## In-Ga-Zn oxide (amorphous, 1:1:4 metal atomic ratio), O atom (bonded to 1 In and 3 Zn at 1.97 to 2.17 Å), defect-free, quenched sample 2
r²SCAN with semicore states results
remark: such values missed their lab check; a learned potential made the glass
¹⁷O quadrupole coupling constant (C_Q): -1.24 MHz

## amorphous In-Zn mixed oxide with a molar In-to-Zn ratio of 1:5, O atom (bonded to 1 In and 3 Zn; 3.69 Å from the defect) at interstitial H (charge +1; as a hydroxyl; nearest metals Zn at 2.3 Å, Zn at 2.4 Å, Zn at 2.4 Å, Zn at 2.5 Å and Zn at 2.9 Å)
LAK on r²SCAN geometries results
remark: such values missed their lab check; a learned potential made the glass; includes a lasting rearrangement of the glass
¹⁷O quadrupole coupling constant (C_Q): 2.72 MHz

## In-Ga-Zn oxide (amorphous, 4:2:3 metal atomic ratio), O atom (bonded to 3 In and 1 Zn at 2.11 to 2.21 Å), defect-free, quenched sample 2
r²SCAN with semicore states results
remark: such values missed their lab check; a learned potential made the glass
¹⁷O quadrupole coupling constant (C_Q): -3.29 MHz

## In-Ga-Zn oxide (amorphous, 2:1:1 metal atomic ratio), O atom (bonded to 2 Ga and 2 Zn; to 1 Ga and 3 Zn without the defect; 2.69 Å from the defect) at an O vacancy holding two H (charge 0; as two H on metals; the missing O was bonded to 2 Ga and 1 Zn; nearest metals Ga at 1.9 Å, Zn at 1.9 Å, Ga at 2.2 Å, Ga at 2.8 Å and In at 3.6 Å)
HSE06 on r²SCAN geometries results
remark: such values missed their lab check; a learned potential made the glass; includes a lasting rearrangement of the glass; the sign means little, as η is near 1
¹⁷O quadrupole coupling constant (C_Q): -2.41 MHz

## amorphous Ga-Zn oxide (Ga:Zn = 5:1), O atom (bonded to 3 Ga at 1.89 to 2.00 Å), defect-free, quenched sample 1
r2SCAN results
remark: such values missed their lab check; a learned potential made the glass
¹⁷O quadrupole coupling constant (C_Q): 5.67 MHz
EFG tensor asymmetry: 0.45

## glassy InGaZnO₄, O atom (bonded to 3 In and 1 Ga; 3.34 Å from the defect) at an O vacancy holding two H (charge +2; as one H on metal and a hydroxyl; the missing O was bonded to 3 In; nearest metals In at 2.0 Å, In at 2.1 Å, In at 2.3 Å, Zn at 3.1 Å and In at 3.2 Å)
HSE06 on r²SCAN geometries results
remark: such values missed their lab check; a learned potential made the glass
¹⁷O quadrupole coupling constant (C_Q): 2.60 MHz

## In-Ga-Zn oxide (amorphous, 2:3:1 metal atomic ratio), O atom (bonded to 2 In and 1 Zn; 2.83 Å from the defect) at interstitial H (charge -1; as H on metal; nearest metals In at 1.8 Å, In at 2.1 Å, Ga at 2.9 Å, In at 3.0 Å and Ga at 3.4 Å)
LAK on r²SCAN geometries results
remark: such values missed their lab check; a learned potential made the glass; usually not the lowest form at this charge
¹⁷O quadrupole coupling constant (C_Q): 4.75 MHz

## amorphous In-Ga-Zn oxide (In:Ga:Zn = 2:2:1), O atom (bonded to 3 In and 1 Ga at 1.89 to 2.36 Å), defect-free, quenched sample 3
r²SCAN with semicore states results
remark: such values missed their lab check; a learned potential made the glass
¹⁷O quadrupole coupling constant (C_Q): 4.57 MHz

## glassy In₂O₃, O atom (bonded to 4 In; 2.62 Å from the defect) at interstitial H (charge -1; as H on metal; nearest metals In at 1.9 Å, In at 2.0 Å, In at 2.8 Å, In at 2.8 Å and In at 3.1 Å)
r2SCAN results
remark: such values missed their lab check; a learned potential made the glass; usually not the lowest form at this charge; includes a lasting rearrangement of the glass
¹⁷O quadrupole coupling constant (C_Q): -2.25 MHz
EFG tensor asymmetry: 0.23

## glassy Ga₂O₃, O atom (bonded to 3 Ga; 2.24 Å from the defect) at an O vacancy holding two H (charge 0; as two H on metals; the missing O was bonded to 3 Ga; nearest metals Ga at 1.7 Å, Ga at 1.9 Å, Ga at 2.1 Å, Ga at 2.9 Å and Ga at 3.2 Å)
r2SCAN results
remark: such values missed their lab check; a learned potential made the glass
¹⁷O quadrupole coupling constant (C_Q): 6.59 MHz
EFG tensor asymmetry: 0.32

## In-Ga-Zn oxide (amorphous, 5:1:6 metal atomic ratio), O atom (bonded to 3 In at 2.03 to 2.09 Å), defect-free, quenched sample 4
r²SCAN with semicore states results
remark: such values missed their lab check; a learned potential made the glass
¹⁷O quadrupole coupling constant (C_Q): 3.46 MHz

## amorphous In-Zn oxide (In:Zn = 1:3), O atom (bonded to 1 In and 3 Zn at 1.97 to 2.16 Å) (the higher in coupling of 2 such), defect-free, quenched sample 3
HSE06 on r²SCAN geometries results
remark: such values missed their lab check; a learned potential made the glass
¹⁷O quadrupole coupling constant (C_Q): -1.31 MHz

## amorphous In-Ga-Zn oxide (In:Ga:Zn = 4:1:1), O atom (bonded to 2 In and 1 Ga; to 3 In and 1 Ga without the defect; 3.33 Å from the defect) at an O vacancy holding one H (charge -1; as H on metal; the missing O was bonded to 3 In and 1 Ga; nearest metals In at 1.6 Å, In at 1.7 Å, In at 2.5 Å, In at 3.3 Å and In at 3.4 Å)
LAK on r²SCAN geometries results
remark: such values missed their lab check; a learned potential made the glass; it may ionize in a larger cell; metals trap two of the electrons, and in HSE06 such forms are almost never as stable as charge +1
¹⁷O quadrupole coupling constant (C_Q): -2.78 MHz

## In-Ga-Zn oxide (amorphous, 2:1:2 metal atomic ratio), O atom (bonded to 1 In, 1 Ga and 2 Zn; to 1 Ga and 2 Zn without the defect; 2.64 Å from the defect) at interstitial H (charge -1; as H on metal; nearest metals Zn at 1.8 Å, In at 1.8 Å, Zn at 3.0 Å, Ga at 3.0 Å and In at 3.0 Å)
LAK on r²SCAN geometries results
remark: such values missed their lab check; a learned potential made the glass; usually not the lowest form at this charge; includes a lasting rearrangement of the glass; the sign means little, as η is near 1
¹⁷O quadrupole coupling constant (C_Q): 3.73 MHz

## amorphous In-Ga mixed oxide with a molar In-to-Ga ratio of 1:1, O atom (of a hydroxyl; neighbours Ga at 1.96 Å (which has 5 O), In at 2.09 Å (6 O); H at 1.008 Å; 1.01 Å from the defect) at interstitial H (charge +1; as a hydroxyl; nearest metals Ga at 2.5 Å, Ga at 2.7 Å, In at 2.7 Å, In at 2.7 Å and Ga at 2.8 Å)
HSE06 on r²SCAN geometries results
remark: such values missed their lab check; a learned potential made the glass; the sign means little, as η is near 1
¹⁷O quadrupole coupling constant (C_Q): -4.66 MHz
EFG tensor asymmetry: 0.98

## amorphous In-Ga mixed oxide with a molar In-to-Ga ratio of 1:5, O atom (bonded to 2 In and 2 Ga at 1.95 to 2.27 Å), defect-free, quenched sample 1
HSE06 on r²SCAN geometries results
remark: such values missed their lab check; a learned potential made the glass
¹⁷O quadrupole coupling constant (C_Q): 3.42 MHz

## amorphous In-Zn mixed oxide with a molar In-to-Zn ratio of 1:1, O atom (bonded to 1 In and 3 Zn; to 2 In and 2 Zn without the defect; 3.06 Å from the defect) at an O vacancy holding one H (charge +1; as H on metal; the missing O was bonded to 1 In and 3 Zn; nearest metals Zn at 1.9 Å, Zn at 2.0 Å, Zn at 2.2 Å, In at 2.4 Å and Zn at 3.0 Å)
HSE06 on r²SCAN geometries results
remark: such values missed their lab check; a learned potential made the glass
¹⁷O quadrupole coupling constant (C_Q): 2.05 MHz

## In-Ga-Zn oxide (amorphous, 3:2:1 metal atomic ratio), O atom (bonded to 2 In and 2 Zn; 3.45 Å from the defect) at an O vacancy (charge 0; the missing O was bonded to 2 In, 1 Ga and 1 Zn; nearest metals Zn at 1.7 Å, Ga at 1.7 Å, In at 2.6 Å, In at 3.0 Å and In at 3.7 Å)
HSE06 on r²SCAN geometries results
remark: such values missed their lab check; a learned potential made the glass; the sign means little, as η is near 1
¹⁷O quadrupole coupling constant (C_Q): 1.88 MHz

## In-Ga-Zn oxide (amorphous, 10:1:1 metal atomic ratio), O atom (bonded to 2 In and 1 Ga; 3.60 Å from the defect) at an O vacancy holding one H (charge +1; as H on metal; the missing O was bonded to 3 In; nearest metals In at 2.1 Å, In at 2.2 Å, In at 2.3 Å, In at 3.5 Å and In at 3.8 Å)
r2SCAN results
remark: such values missed their lab check; a learned potential made the glass
¹⁷O quadrupole coupling constant (C_Q): 5.47 MHz
EFG tensor asymmetry: 0.69

## amorphous In-Ga-Zn oxide (In:Ga:Zn = 1:3:2), O atom (bonded to 2 Ga and 1 Zn at 1.85 to 1.88 Å), defect-free, quenched sample 2
LAK on r²SCAN geometries results
remark: such values missed their lab check; a learned potential made the glass
¹⁷O quadrupole coupling constant (C_Q): 4.91 MHz

## amorphous In-Zn mixed oxide with a molar In-to-Zn ratio of 5:1, O atom (bonded to 3 In and 1 Zn; 2.73 Å from the defect) at interstitial H (charge +1; as a hydroxyl; nearest metals In at 2.6 Å, In at 2.7 Å, In at 2.9 Å, In at 3.0 Å and In at 3.2 Å)
LAK on r²SCAN geometries results
remark: such values missed their lab check; a learned potential made the glass
¹⁷O quadrupole coupling constant (C_Q): -2.55 MHz

## amorphous In-Ga mixed oxide with a molar In-to-Ga ratio of 3:1, O atom (bonded to 3 In; 3.71 Å from the defect) at interstitial H (charge -1; as a hydroxyl; nearest metals In at 2.7 Å, In at 2.7 Å, In at 2.7 Å, In at 2.8 Å and In at 2.9 Å)
LAK on r²SCAN geometries results
remark: such values missed their lab check; a learned potential made the glass; it may ionize in a larger cell; metals trap two of the electrons, and in HSE06 such forms are almost never as stable as charge +1
¹⁷O quadrupole coupling constant (C_Q): 4.39 MHz